Calculated properties

Within LAK on r²SCAN geometries, an O atom (bonded to 1 In and 2 Ga; 3.69 Å from the defect) at an O vacancy holding one H (charge -1; as H on metal; the missing O was bonded to 1 In and 2 Ga; nearest metals Ga at 1.8 Å, Ga at 2.0 Å, In at 2.5 Å, Zn at 3.3 Å and Ga at 3.4 Å) in amorphous In-Ga-Zn oxide (In:Ga:Zn = 1:4:1) (remark: such values missed their lab check; a learned potential made the glass; it may ionize in a larger cell; metals trap two of the electrons, and in HSE06 such forms are almost never as stable as charge +1) is found to have a C_Q(¹⁷O) of 5.98 MHz.